Computed values

Crystal  Theory  Remark  Result
Im-3m Na(100) on Fd-3m Pd13Te3(100)  r2SCAN+rVV10  -  work of separation 1.85 J/m²; shortest distance across 2.68 Å; contact potential -2.06 eV
Pm-3m ThRh3(110) on Fm-3m PtIn2(111)  r2SCAN+rVV10  -  work of separation 3.35 J/m²; shortest distance across 2.64 Å; contact potential 0.0303 eV
R3m MoS2(0001) on P-43m Cu3VS4(110)  r2SCAN+rVV10  -  work of separation 0.484 J/m²; shortest distance across 2.18 Å; interface dipole -0.176 eV
cubic Cs2PbCl6(110) covered by cubic Cr(110), lattice match 2  r2SCAN+rVV10  this method failed a lab check: work of separation  work of separation 2.05 J/m²
monoclinic SrNb2O6(011) covered by orthorhombic BiTi8O7(010)  r2SCAN+rVV10  this method failed a lab check: work of separation  work of separation 0.881 J/m²
stack of two AgBiP2Se6 monolayers  r2SCAN+rVV10  this method failed a lab check: work of separation  work of separation 0.261 J/m²
tetragonal Nb4N5(001) covered by tetragonal Ta4N5(001)  r2SCAN+rVV10  -  work of separation 3.75 J/m²; shortest distance across 2.11 Å; contact potential -0.279 eV
hexagonal TaGe2(10-10) covered by tetragonal In(001)  r2SCAN+rVV10  -  work of separation 1.83 J/m²; shortest distance across 2.84 Å; contact potential 0.0783 eV
cubic Pd(111) covered by cubic Li(100), lattice match 4  r2SCAN+rVV10  -  work of separation 2.99 J/m²; shortest distance across 2.40 Å; contact potential -2.25 eV
P6/mmm LaCu2(10-10) on P-6m2 WC(10-11)  r2SCAN+rVV10  -  work of separation 3.60 J/m²; shortest distance across 1.99 Å; contact potential -0.0398 eV
tetragonal TaO2(101) covered by orthorhombic Cu3Al(100), lattice match 4  r2SCAN+rVV10  -  work of separation 1.78 J/m²; shortest distance across 1.90 Å; contact potential 1.58 eV
rhombohedral Bi2Se3(0001) covered by cubic Pt(111)  r2SCAN+rVV10  this method failed a lab check: work of separation  work of separation 1.15 J/m²
cubic RuSi(100) covered by trigonal Li2ZrF6(10-10)  r2SCAN+rVV10  -  work of separation 0.588 J/m²; shortest distance across 2.32 Å; interface dipole -0.950 eV
rhombohedral NaRhO2(10-14) covered by tetragonal Ag2BaGeS4(110)  r2SCAN+rVV10  -  work of separation 0.901 J/m²; shortest distance across 2.17 Å; interface dipole 0.138 eV
cubic NbFeSb(110) covered by cubic Mo3Si(110)  r2SCAN+rVV10  this method failed a lab check: work of separation  work of separation 4.28 J/m²
rhombohedral Sb2Te3(0001) covered by cubic TaC(100)  r2SCAN+rVV10  this method failed a lab check: work of separation  work of separation 0.651 J/m²